Computed values

Ba2PdPt2 (C2/c) by r2SCAN -> interband imaginary permittivity ε″ at 0.5 eV 24, interband imaginary permittivity ε″ at 0.75 eV 30, interband imaginary permittivity ε″ at 1 eV 22, interband imaginary permittivity ε″ at 1.25 eV 17, interband imaginary permittivity ε″ at 1.5 eV 17, interband imaginary permittivity ε″ at 2 eV 15
La₃Au₄Zn₂ (C2/m) by r2SCAN -> interband imaginary permittivity ε″ at 0.5 eV 81, interband imaginary permittivity ε″ at 0.75 eV 62, interband imaginary permittivity ε″ at 1 eV 43, interband imaginary permittivity ε″ at 1.25 eV 30, interband imaginary permittivity ε″ at 1.5 eV 22, interband imaginary permittivity ε″ at 2 eV 9.2
Sc₂AgAl₈ (P4/mmm) by r2SCAN -> interband imaginary permittivity ε″ at 3 eV 21, interband imaginary permittivity ε″ at 5 eV 7.8
Sc6SnSb2Se3 (C2/m) by r2SCAN -> interband imaginary permittivity ε″ at 0.5 eV 8.2, interband imaginary permittivity ε″ at 0.75 eV 8.7, interband imaginary permittivity ε″ at 1 eV 9.1, interband imaginary permittivity ε″ at 1.25 eV 10, interband imaginary permittivity ε″ at 1.5 eV 11, interband imaginary permittivity ε″ at 2 eV 12
ZrPdCu (I4mm) by r2SCAN -> interband imaginary permittivity ε″ at 3 eV 15, interband imaginary permittivity ε″ at 5 eV 15
LaPd₃Rh₄O₁₂ (Im3̄) by r2SCAN -> interband imaginary permittivity ε″ at 3 eV 8.8, interband imaginary permittivity ε″ at 5 eV 6.7
Mo₃Ni₂N (P4₁32) by r2SCAN -> interband imaginary permittivity ε″ at 3 eV 21, interband imaginary permittivity ε″ at 5 eV 9.9
Ti₃PSe₃ (I4₁32) by r2SCAN -> interband imaginary permittivity ε″ at 0.5 eV 63, interband imaginary permittivity ε″ at 0.75 eV 37, interband imaginary permittivity ε″ at 1 eV 27, interband imaginary permittivity ε″ at 1.25 eV 19, interband imaginary permittivity ε″ at 1.5 eV 17, interband imaginary permittivity ε″ at 2 eV 11